Calculated properties

compound  symmetry  functional  remark  E<sub>f</sub> [eV per atom]
AuCuSn<sub>2</sub>  Pmma  r2SCAN  doubtful: it includes the strain energy of another functional's geometry  -0.1
BaLi2  P6/mmm  PET-OMat-S (machine-learned potential)  -  0.1
Se<sub>10</sub>Ta<sub>2</sub>TiZr<sub>2</sub>  P3m1  vdW-DF-cx  -  -1.1
N<sub>6</sub>NbTa<sub>5</sub>  Cm  PBEsol  doubtful: it includes the strain energy of another functional's geometry  -1.4
MoS<sub>4</sub>Sn  P2/m  LDA  doubtful: it includes the strain energy of another functional's geometry  -0.6
IrO<sub>8</sub>Ru<sub>3</sub>  Cmmm  WC  doubtful: it includes the strain energy of another functional's geometry  -1.1
zirconium germanate  Cmmm  vdW-DF-cx  doubtful: it includes the strain energy of another functional's geometry  -2.6
Mg2Sn3O5  R3m  PBEsol  -  -1.6
MoSe<sub>8</sub>Sn<sub>3</sub>  P-3m1  rVV10  -  -0.3
Ag<sub>2</sub>HgSe<sub>4</sub>Sn  I-42m  MACE-MPA-0 (machine-learned potential)  -  -0.3
Fe<sub>9</sub>NiPd<sub>2</sub>  P4/mmm  AM05  doubtful: it includes the strain energy of another functional's geometry  0.1
F<sub>3</sub>P<sub>3</sub>Y<sub>4</sub>  P2/m  SevenNet-0 (machine-learned potential)  -  -2.4
Sr2HfCrO6  C2/m  PBE+U  -  -3.2
MoO<sub>9</sub>W<sub>2</sub>  Cmmm  revPBE  doubtful: it includes the strain energy of another functional's geometry  -1.9
Au<sub>4</sub>CSrTe  R3m  PW91  doubtful: it includes the strain energy of another functional's geometry  0.2
zinc blende tin carbide  -  PBE  -  0.8
ordered InP<sub>0.25</sub>Sb<sub>0.75</sub>  Pmm2  PET-OMAD-S (machine-learned potential)  -  -0.1
BrCsF<sub>2</sub>In  Imm2  PBEsol+D3(BJ)  doubtful: it includes the strain energy of another functional's geometry  -2.2
WNbS3Te  P3m1  PBE+D3(BJ)  -  -0.8
ordered Mg<sub>0.5</sub>Zn<sub>0.5</sub>O  P3m1  PBE  doubtful: it includes the strain energy of another functional's geometry  -2.0
Ag<sub>2</sub>LiTl  I4/mmm  PBEsol  doubtful: it includes the strain energy of another functional's geometry  -0.1
In3Al2GaSb3As3  Cm  PBEsol  -  -0.1
Mo<sub>2</sub>NbReS<sub>8</sub>  P-6m2  PBE+D3(BJ)  -  -0.9
ordered Ta<sub>0.2</sub>Nb<sub>0.8</sub>C  C2/m  PBEsol  -  -0.7